Calculated properties

Compound	Space group	Method	Remark	Result
orthorhombic O8Sr2Tl3Y	Pmc21	DFT (r2SCAN)	-	average volume per atom 15 Å^3/atom
LiF(100)/SrF2(110)	-	r2SCAN+rVV10 with HSE06 band edges	-	valence band offset E_v(LiF) − E_v(SrF2) 0.317 eV; conduction band offset E_c(LiF) − E_c(SrF2) 3.10 eV
P63/mmc Cr2AlC(0001) on P-3m1 MgBr2(0001)	-	r2SCAN+rVV10	this method failed a lab check: work of separation	work of separation 0.352 J m⁻²
film of K(110) on TaB2(10-11)	-	r2SCAN+rVV10	-	work of separation 1.01 J m⁻²; minimum distance across the interface d_min 2.93 Å; work function of K minus that of TaB2 -2.07 eV
Mo2C(101)/MgF2(100) Schottky contact	-	r2SCAN+rVV10 with HSE06 band edges	this method failed a lab check: a barrier's change between two metals on one substrate	E_c − E_F at the interface 2.41 eV; E_F − E_v at the interface 7.22 eV
tetragonal InSnTe2(1 1 1) slab	P4/mmm	DFT (r2SCAN)	-	work function 4.4 eV
tetragonal O2Si	I-42d	G0W0 from r2SCAN	-	computed direct QP gap (G₀W₀+SOC) 9.80 eV; smallest vertical gap minus band gap by single-shot GW including spin-orbit effects 0.00 eV
KF(100)/Ba3GeO(010)	-	r2SCAN+rVV10 with HSE06 band edges	-	valence band offset E_v(KF) − E_v(Ba3GeO) -6.85 eV; conduction band offset E_c(KF) − E_c(Ba3GeO) 0.967 eV
film of CuAlTe2(001) on cubic CuI(100), lattice match 2	-	r2SCAN+rVV10	-	work of separation 1.21 J m⁻²; minimum distance across the interface d_min 2.51 Å; potential step due to the interface dipole -0.146 eV
CuGaTe2(103)/FeAs2(010)	-	r2SCAN+rVV10 with HSE06 band edges	-	valence band offset E_v(CuGaTe2) − E_v(FeAs2) 0.415 eV; conduction band offset E_c(CuGaTe2) − E_c(FeAs2) 0.291 eV
LiCl(100)/La2SiO5(100)	-	r2SCAN+rVV10 with HSE06 band edges	-	valence band offset E_v(LiCl) − E_v(La2SiO5) -0.969 eV; conduction band offset E_c(LiCl) − E_c(La2SiO5) 0.683 eV
R-3m PtCoO2(0001) on R-3m Bi2GeTe4(0001)	-	r2SCAN+rVV10	-	minimum distance across the interface d_min 2.50 Å; potential step due to the interface dipole 0.742 eV
Pnna SnWO4(010) on Cmcm Ta3N5(001), fit 2	-	r2SCAN+rVV10	-	work of separation 1.10 J m⁻²; minimum distance across the interface d_min 2.04 Å; potential step due to the interface dipole 0.141 eV
P-6m2 MoC(10-10) on Fm-3m MgO(100)	-	r2SCAN+rVV10	this method failed a lab check: work of separation	work of separation 1.15 J m⁻²
trigonal Bi2C6Ta7	P-3m1	DFT (r2SCAN)	-	density 13.65 g cm⁻³; E_compound − E_competing phases 97 meV per atom; cohesive energy E_c 7.58 eV atom⁻¹; DOS at the Fermi level 0.42 per eV per atom
film of Ni2B(110) on MgO(100)	-	r2SCAN+rVV10	this method failed a lab check: work of separation	work of separation 1.20 J m⁻²
tetragonal Al2Mg3SnTe8	P-4	r2SCAN+rVV10	-	average volume per atom 33 Å^3/atom
interface of InAs with In0.1875Al0.1875Ga0.625As0.25Sb0.75 on InP(001)	-	HSE06 + spin-orbit coupling	-	conduction band offset E_c(In0.1875Al0.1875Ga0.625As0.25Sb0.75) − E_c(InAs) 0.925 eV; valence band offset E_v(InAs) − E_v(In0.1875Al0.1875Ga0.625As0.25Sb0.75) -0.486 eV; computed band gap E_g of InAs 0.319 eV; computed band gap E_g of In0.1875Al0.1875Ga0.625As0.25Sb0.75 0.757 eV
amorphous Si0.8Al0.2O1.9 on GaN	-	r2SCAN with hybrid band edges	a learned potential made the glass	valence band offset E_v(GaN) − E_v(Si0.8Al0.2O1.9) 2.13 eV
tetragonal ordered NaMg0.75Cd0.25ZnAlS4	I-4	DFT (r2SCAN)	-	ε_misfit on InP(001) (best match with symmetry retained) 0.6 %; area of the smallest interface cell matching the InP(001) substrate to within 2% 70 Å²; misfit strain for the best simple symmetry-preserving match to InP(001) 0.6 %; in-plane strain for the best simple epitaxial match to (001)-oriented InP 0.6 %
orthorhombic PSc3	Pnma	DFT (r2SCAN)	-	modulus of rigidity 51 GPa; Young's modulus (Y) 126 GPa
film of CsF(100) on ZnSnAs2(100)	-	r2SCAN+rVV10	-	work of separation 0.447 J m⁻²; minimum distance across the interface d_min 2.07 Å; potential step due to the interface dipole -2.38 eV
interface of InxGa1−xAs (x = 0.375) with In0.5625Al0.3125Ga0.125P on In0.125Ga0.875As(001)	-	HSE06 + spin-orbit coupling	-	valence band offset E_v(In0.375Ga0.625As) − E_v(In0.5625Al0.3125Ga0.125P) 0.727 eV; computed band gap E_g of In0.375Ga0.625As 0.792 eV
NiAs/AlGaAs2(110) interface	-	r2SCAN with HSE06 band edges	this method failed a lab check: a barrier's change between two contacts on one III–V crystal; this method failed a lab check: a barrier's change between two nitrides or other such compounds on Si or Ge	E_c − E_F at the interface 0.788 eV; E_F − E_v at the interface 0.951 eV